compound  space group  system  theory  remark  result
GaAlGe  F-43m  (110) surface, 6.6 Å film  DFT-HSE06  -  calculated energy band gap 0.00 eV
triclinic Ti₂Zr₂Se₅Te₃  P1  -  MVS  -  density of states N(E) averaged over approximately E_F ± 0.4 eV 0.325 states/eV per atom
CePdP  P63/mmc  -  HISS  -  magnetic moment per atom 0.34 μ_B/atom
trigonal SnZrHf  P31m  -  DFT-PBEsol  -  density of states N(E) averaged over approximately E_F ± 0.4 eV 0.603 states/eV per atom
orthorhombic Fe₄MnB₂P  Fmmm  point defect Re(Mn), 1 in every 4 substituted  PET-OMat-S (machine-learned potential)  -  substitution energy 1.62 eV
monoclinic Ag₄SiGeSe₂Te₄  Cm  -  mBJ  -  calculated energy band gap 0.60 eV
monoclinic Lu₄SO₇  Cm  -  DFT-PBEsol  -  mean atomic volume 13.1 A^3/atom
trigonal PtHfS₄  P-3m1  point defect S(Pt)⁰, supercell of 24 atoms  B1WC  doubtful  calculated width of the largest electronic gap close to E_F 0.712 eV; calculated occupied-unoccupied gap 0.712 eV
Ca3Zn8In3  C2/m  Si substituting for In (8-fold site), 1 in 6  r2SCAN+D3(BJ)  -  substitution energy 0.49 eV
(100)-oriented monoclinic ordered Cd₀.₄Zn₀.₆S surface  C2  13.2 Å thick film  HISS  -  calculated E_g^dir 2.639 eV
orthorhombic SnTiZr₂O₈  C222  -  DFT-HSE06  -  calculated energy band gap 4.95 eV
monoclinic HgCd₂MgTe₄  Pm  point defect V(Te)⁰ (next to 1 Cd, 1 Hg and 2 Mg), supercell of 32 atoms  PBEsol+D3(BJ)  -  calculated width of the largest electronic gap close to E_F 0.827 eV; calculated occupied-unoccupied gap 0.827 eV